First-principles data

r²SCAN+rVV10 with HSE06 band edges gives NbP(103) on top of cubic C(100) (remark: this method failed a lab check: a barrier's change between two metals on one substrate) a Schottky barrier height for electrons of 4.30 eV and a Schottky barrier height for holes of 1.01 eV.
r²SCAN+rVV10 with HSE06 band edges predicts that P42/n Hf3Ge(100) on P4/nmm WO3(001) (remark: this method failed a lab check: a barrier's change between two metals on one substrate) has a Schottky barrier height for electrons of -0.820 eV and a Schottky barrier height for holes of 2.48 eV.
r²SCAN+rVV10 with HSE06 band edges predicts that Mo(100)/ZrS₂ monolayer (remark: the sheet didn't stay whole; this method failed a lab check: a barrier's change between two contacts, against spectra) has a Schottky barrier height for electrons of 0.598 eV and a Schottky barrier height for holes of 1.39 eV.
r²SCAN+rVV10 with HSE06 band edges gives the β-YF3-type YF₃(001)–V(110) interface a Schottky barrier height for electrons of 3.53 eV.